First-principles data

Sc$_2$GeSe (space group R-3m) was studied in HSE06 (remark: without LO-TO splitting), where its ω$_{max}$(Γ) equals 264 cm-1.
Hf5Ni (space group P4/mmm) was studied in optB88-vdW (remark: doubtful: it includes the strain energy of another functional's geometry), where its formation energy per atom equals -0.13 eV per atom.
Within r2SCAN+D3(BJ), AuCdNaS2Se2Si (space group P1, no. 1) (in the unit cell of NaAgCdSiS2Se2) is found to have a theoretical direct gap E$_g$,dir of 2.109 eV.
Fe$_3$GaSn$_2$ (space group P6/mmm) was studied in BEEF-vdW, where its magnetization M equals 0.00 Bohr magnetons per atom.
BaLaZn$_3$In (space group P3m1) was studied in PBEsol (remark: doubtful: the cell and its end members may not have kept one structure), where its energy relative to the composition-weighted average of BaLaZn$_4$ and BaLaIn$_4$ in their P6/mmm forms equals -14.18 meV per atom.
Within r²SCAN, Sr$_2$CAs$_2$ClBr (space group Cm) is found to have an average volume per atom of 29.7 Å³ per atom.
Within HSE06+D3(BJ), In$_3$Ga$_3$SSe$_5$ (space group Cm) is found to have a wavenumber of the lowest-lying optical phonon at the Brillouin zone centre (negative if imaginary) of 46.71 cm-1.
LiSb$_3$O$_4$Cl$_2$ (space group Amm2) (biaxially strained by +3% in the (100) plane) was studied in MACE-MPA-0 (machine-learned potential) (remark: without LO-TO splitting), where its ω$_{max}$(Γ) equals 551 cm-1.
Within PBEsol, ordered CuGa$_{0.5}$Al$_{0.5}$O$_2$ (space group P-3m1) (pressure: 4 GPa) (remark: without LO-TO splitting) is found to have an ω$_{max}$(Γ) of 796 cm-1.
ordered Hf$_{1.5}$Ti$_{0.5}$MoPt (space group I4mm) was studied in r²SCAN, where its density of states N(E) averaged over approximately E$_F$ ± 0.4 eV equals 0.627 states/eV per atom, its ω$_{max}$(Γ) of the simulation cell equals 256.9 cm-1 and its energy relative to the composition-weighted average of Hf$_2$MoPt and Ti$_2$MoPt in their P4/mmm forms equals 15.34 meV per atom.
Ba$_2$MgSe$_2$Cl$_2$ (space group I4/mmm) was studied in PET-OMAD-S (machine-learned potential) (remark: without LO-TO splitting), where its ω$_{max}$(Γ) equals 304 cm-1.
Within PET-MAD-S 1.6 (machine-learned potential), Zn2SnTeSe3 (space group Cm) is found to have a G$_{Hill}$ of 22.84 GPa, an isotropic Young's modulus in the Voigt–Reuss–Hill (VRH) scheme of 57.58 GPa, an ω$_{max}$(Γ) of the simulation cell of 222.0 cm-1, an energy relative to the composition-weighted average of Zn$_2$SnSe$_4$ and Zn$_2$SnTe$_4$ in their P-42m forms of 7.654 meV per atom, an isotropic Poisson ratio (VRH) of 0.261 and a polycrystalline longitudinal sound velocity of 3.636 km s⁻¹.
AgInCl4 (space group I-4, no. 82) (under 6 GPa pressure) was studied in LDA, where its average volume per atom equals 20.9 Å³ per atom.
Within PET-OMat-S (machine-learned potential), Ti6RuTe2 (space group P-62m) is found to have a formation energy per atom of -0.42 eV per atom.
Mg$_3$GeTe$_4$ (space group I-42m) was studied in r²SCAN, where its density equals 3.905 g/cm3, its mean distance to the closest neighbouring atom equals 2.813 Å, its a-axis length equals 6.533 Å, its c lattice constant equals 13.07 Å and its average distance from the Te site to its 4 nearest neighbors equals 2.830 Å.
ordered Sn$_{0.6}$Ge$_{0.4}$S$_2$ (space group P-3m1) was studied in r2SCAN+rVV10, where its wavenumber of the lowest-lying optical phonon at the Brillouin zone centre (negative if imaginary) equals 15.82 cm-1.
Lu$_4$C$_2$SbAs (space group P-6m2) was studied in HSE06, where its theoretical band gap equals 0.00 eV.
Within LDA, ordered Ba$_{0.5}$Sr$_{0.5}$IrGe$_3$ (space group Amm2) is found to have an average volume per atom of 19.9 Å³ per atom.
Within HSEsol, PtNiSi (space group P3m1) (under uniaxial strain of +1.2% in the [1-100] direction) is found to have an average volume per atom of 13.0 Å³ per atom.
Within BEEF-vdW, ScPtPdIn (space group F-43m) (remark: without LO-TO splitting) is found to have an ω$_{max}$(Γ) of 201 cm-1.
Cu$_6$Zn$_2$N (space group Fm-3m) was studied in r²SCAN, where its density of states N(E) averaged over approximately E$_F$ ± 0.2 eV equals 0.364 states/eV per atom.
Within PBEsol, CaHAs (space group Pnma) is found to have a hole effective mass m$_h$* harmonically averaged over directions of 0.251 m_e, a G$_{Hill}$ of 25.93 GPa, an isotropic Young's modulus in the Voigt–Reuss–Hill (VRH) scheme of 64.64 GPa, an isotropic Poisson ratio (VRH) of 0.247 and a polycrystalline longitudinal sound velocity of 4.684 km s⁻¹.
Ta$_3$RuCd$_2$ (space group P4/mmm) was studied in r²SCAN, where its formation energy per atom equals 0.12 eV per atom.
IrAl (space group P3m1) (lattice fixed to that of NiAl) was studied in WC, where its density of states N(E) averaged over approximately E$_F$ ± 0.2 eV equals 0.548 states/eV per atom.